a-In-Zn-O (cation ratio In:Zn = 2:1), In atom (bonded to 6 O; 2.67 Å from the defect) at interstitial H (charge +1; as a hydroxyl; nearest metals Zn at 2.4 Å, In at 2.6 Å, In at 2.7 Å, In at 2.7 Å and Zn at 3.0 Å) by r2SCAN (remark: such values missed their lab check, which had only other elements; a learned potential made the glass; includes a lasting rearrangement of the glass) → QCC C_Q for In-115 -130 MHz, quadrupolar asymmetry 0.63
amorphous InGaZnO₄ quenched at 3 K/ps, In atom (with a share of the trapped electrons; neighbours O at 2.18, 2.21 and 2.24 Å; nearest metal Ga at 2.66 Å; 1.88 Å from the defect) at an O vacancy holding one H (charge -1; as H on metal; the missing O was bonded to 1 In, 1 Ga and 1 Zn; nearest metals Ga at 1.6 Å, In at 1.9 Å, Zn at 1.9 Å, Ga at 3.2 Å and In at 3.5 Å) by HSE06 on r2SCAN geometries (remark: such values missed their lab check, which had only other elements; a learned potential made the glass; metals trap two of the electrons, and in HSE06 such forms are almost never as stable as charge +1; includes a lasting rearrangement of the glass; the sign means little, as η is near 1) → QCC C_Q for In-115 -333 MHz, quadrupolar asymmetry 0.91
In-Ga-Zn oxide (amorphous, 2:1:3 metal atomic ratio), In atom (bonded to 6 O at 2.08 to 2.41 Å), defect-free, melt-quenched sample 5 by r2SCAN with semicore states (remark: such values missed their lab check, which had only other elements; a learned potential made the glass) → QCC C_Q for In-115 186 MHz
a-In-Ga-O (cation ratio In:Ga = 2:1), In atom (bonded to 5 O; to 6 O without the defect; 2.48 Å from the defect) at an O vacancy holding one H (charge +1; as H on metal; the missing O was bonded to 4 In; nearest metals In at 2.0 Å, In at 2.3 Å, In at 2.4 Å, In at 2.5 Å and In at 3.3 Å) by HSE06 on r2SCAN geometries (remark: such values missed their lab check, which had only other elements; a learned potential made the glass; includes a lasting rearrangement of the glass) → QCC C_Q for In-115 -233 MHz
a-In-Ga-O (cation ratio In:Ga = 1:2), In atom (bonded to 6 O at 2.06 to 2.28 Å), defect-free, melt-quenched sample 5 by LAK on r2SCAN geometries (remark: such values missed their lab check, which had only other elements; a learned potential made the glass) → QCC C_Q for In-115 -184 MHz
a-In-Ga-O (cation ratio In:Ga = 1:1), In atom (bonded to 6 O at 2.07 to 2.33 Å), defect-free, melt-quenched sample 7 by r2SCAN with semicore states (remark: such values missed their lab check, which had only other elements; a learned potential made the glass) → QCC C_Q for In-115 148 MHz
a-In-Zn-O (cation ratio In:Zn = 5:1), In atom (bonded to 5 O; 2.69 Å from the defect) at an O vacancy (charge +2; the missing O was bonded to 4 In; nearest metals In at 2.3 Å, In at 2.7 Å, In at 2.7 Å, In at 2.8 Å and In at 3.4 Å) by LAK on r2SCAN geometries (remark: such values missed their lab check, which had only other elements; a learned potential made the glass) → QCC C_Q for In-115 243 MHz
amorphous In-Ga-Zn oxide (In:Ga:Zn = 3:1:1), In atom (neighbours O at 2.04, 2.16, 2.39 and 2.51 Å; H at 1.73 Å; nearest metal In at 3.19 Å; 1.73 Å from the defect) at an O vacancy holding one H (charge -1; as H on metal; the missing O was bonded to 2 In and 1 Ga; nearest metals In at 2.0 Å, Ga at 2.2 Å, In at 2.3 Å, In at 3.4 Å and Ga at 3.6 Å) by LAK on r2SCAN geometries (remark: such values missed their lab check, which had only other elements; a learned potential made the glass; metals trap two of the electrons, and in HSE06 such forms are almost never as stable as charge +1) → QCC C_Q for In-115 433 MHz, quadrupolar asymmetry 0.88
a-In-Ga-O (cation ratio In:Ga = 3:1), In atom (bonded to 5 O at 2.05 to 2.21 Å), defect-free, melt-quenched sample 5 by r2SCAN with semicore states (remark: such values missed their lab check, which had only other elements; a learned potential made the glass) → QCC C_Q for In-115 122 MHz
a-In-Zn-O (cation ratio In:Zn = 1:1), In atom (bonded to 6 O at 2.13 to 2.32 Å), defect-free, melt-quenched sample 7 by r2SCAN with semicore states (remark: such values missed their lab check, which had only other elements; a learned potential made the glass) → QCC C_Q for In-115 -159 MHz
amorphous In-Ga-Zn oxide (In:Ga:Zn = 2:1:2), In atom (bonded to 6 O; 3.72 Å from the defect) at interstitial H (charge -1; as a hydroxyl; nearest metals In at 2.7 Å, Zn at 2.7 Å, Zn at 2.7 Å, Ga at 2.9 Å and Zn at 3.0 Å) by HSE06 on r2SCAN geometries (remark: such values missed their lab check, which had only other elements; a learned potential made the glass; metals trap two of the electrons, and in HSE06 such forms are almost never as stable as charge +1; includes a lasting rearrangement of the glass; the sign means little, as η is near 1) → QCC C_Q for In-115 -292 MHz
In-Ga-Zn oxide (amorphous, 5:1:3 metal atomic ratio), In atom (bonded to 5 O; to 6 O without the defect; 2.52 Å from the defect) at an O vacancy (charge +2; the missing O was bonded to 2 In and 2 Zn; nearest metals In at 2.1 Å, Zn at 2.4 Å, In at 2.5 Å, Zn at 2.7 Å and Zn at 2.9 Å) by HSE06 on r2SCAN geometries (remark: such values missed their lab check, which had only other elements; a learned potential made the glass; includes a lasting rearrangement of the glass) → QCC C_Q for In-115 216 MHz
amorphous In-Ga-Zn oxide (In:Ga:Zn = 3:2:1), In atom (bonded to 5 O; 3.30 Å from the defect) at interstitial H (charge -1; as H on metal; nearest metals Zn at 1.7 Å, In at 1.8 Å, In at 2.6 Å, In at 3.3 Å and Ga at 3.7 Å) by r2SCAN (remark: such values missed their lab check, which had only other elements; a learned potential made the glass; usually not the lowest form at this charge) → QCC C_Q for In-115 -193 MHz, quadrupolar asymmetry 0.54
amorphous In-Zn oxide (In:Zn = 1:2), In atom (bonded to 6 O; 2.57 Å from the defect) at interstitial H (charge +1; as a hydroxyl; nearest metals Zn at 2.3 Å, Zn at 2.4 Å, Zn at 2.5 Å, In at 2.6 Å and Zn at 2.7 Å) by r2SCAN (remark: such values missed their lab check, which had only other elements; a learned potential made the glass; includes a lasting rearrangement of the glass) → QCC C_Q for In-115 -99 MHz, quadrupolar asymmetry 0.61
amorphous In-Ga-Zn oxide (In:Ga:Zn = 10:1:1), In atom (bonded to 5 O; 3.16 Å from the defect) at an O vacancy (charge +2; the missing O was bonded to 3 In; nearest metals In at 1.8 Å, In at 2.4 Å, In at 2.5 Å, In at 3.2 Å and In at 3.3 Å) by HSE06 on r2SCAN geometries (remark: such values missed their lab check, which had only other elements; a learned potential made the glass) → QCC C_Q for In-115 307 MHz
a-In-Ga-O (cation ratio In:Ga = 1:5), In atom (neighbours O at 2.14, 2.16, 2.18, 2.18, 2.21 and 2.37 Å; nearest metal Ga at 2.97 Å; 3.99 Å from the defect) at an O vacancy (charge +2; the missing O was bonded to 3 Ga; nearest metals Ga at 1.4 Å, Ga at 2.2 Å, Ga at 2.4 Å, Ga at 3.4 Å and Ga at 3.5 Å) by HSE06 on r2SCAN geometries (remark: such values missed their lab check, which had only other elements; a learned potential made the glass; the structure isn't a minimum in HSE06; includes a lasting rearrangement of the glass) → QCC C_Q for In-115 -174 MHz, quadrupolar asymmetry 0.84
amorphous In-Ga-Zn oxide (In:Ga:Zn = 2:3:1), In atom (bonded to 6 O at 2.08 to 2.55 Å), defect-free, quenched sample 3 by LAK on r2SCAN geometries (remark: such values missed their lab check, which had only other elements; a learned potential made the glass) → QCC C_Q for In-115 120 MHz
amorphous In2O3, In atom (bonded to 5 O; 3.17 Å from the defect) at interstitial H (charge -1; as a hydroxyl; nearest metals In at 2.5 Å, In at 2.7 Å, In at 2.9 Å, In at 2.9 Å and In at 3.1 Å) by LAK on r2SCAN geometries (remark: such values missed their lab check, which had only other elements; a learned potential made the glass; the structure isn't a minimum in HSE06; it may ionize in a larger cell; metals trap two of the electrons, and in HSE06 such forms are almost never as stable as charge +1) → QCC C_Q for In-115 -100 MHz
a-In-Zn-O (cation ratio In:Zn = 1:3), In atom (bonded to 5 O at 2.09 to 2.28 Å), defect-free, melt-quenched sample 6 by LAK on r2SCAN geometries (remark: such values missed their lab check, which had only other elements; a learned potential made the glass) → QCC C_Q for In-115 -153 MHz
In-Ga-Zn oxide (amorphous, 3:1:2 metal atomic ratio), In atom (bonded to 6 O; 3.89 Å from the defect) at an O vacancy holding one H (charge +1; as H on metal; the missing O was bonded to 1 In and 2 Zn; nearest metals Zn at 1.9 Å, Zn at 2.0 Å, In at 2.1 Å, In at 3.3 Å and Ga at 3.4 Å) by r2SCAN (remark: such values missed their lab check, which had only other elements; a learned potential made the glass) → QCC C_Q for In-115 -107 MHz, quadrupolar asymmetry 0.77
In-Ga-Zn oxide (amorphous, 1:1:2 metal atomic ratio), In atom (bonded to 5 O; 3.67 Å from the defect) at interstitial H (charge +1; as a hydroxyl; nearest metals Ga at 2.5 Å, In at 2.7 Å, Zn at 2.7 Å, Zn at 2.7 Å and Zn at 2.9 Å) by r2SCAN (remark: such values missed their lab check, which had only other elements; a learned potential made the glass) → QCC C_Q for In-115 -134 MHz, quadrupolar asymmetry 0.84
amorphous In-Ga-Zn oxide (In:Ga:Zn = 2:1:1), In atom (bonded to 5 O; 2.99 Å from the defect) at interstitial H (charge -1; as a hydroxyl; nearest metals Zn at 2.6 Å, In at 2.7 Å, In at 3.0 Å, In at 3.1 Å and In at 3.1 Å) by HSE06 on r2SCAN geometries (remark: such values missed their lab check, which had only other elements; a learned potential made the glass; metals trap two of the electrons, and in HSE06 such forms are almost never as stable as charge +1; includes a lasting rearrangement of the glass) → QCC C_Q for In-115 146 MHz
In-Ga-Zn oxide (amorphous, 1:4:1 metal atomic ratio), In atom (with a share of the trapped electrons; neighbours O at 2.25, 2.30, 2.35 and 2.44 Å; nearest metal Zn at 3.21 Å; 2.29 Å from the defect) at an O vacancy (charge 0; the missing O was bonded to 1 In, 1 Ga and 1 Zn; nearest metals In at 2.3 Å, Zn at 2.3 Å, Ga at 2.6 Å, Ga at 2.6 Å and Zn at 3.2 Å) by LAK on r2SCAN geometries (remark: such values missed their lab check, which had only other elements; a learned potential made the glass; it may ionize in a larger cell; includes a lasting rearrangement of the glass) → QCC C_Q for In-115 198 MHz, quadrupolar asymmetry 0.40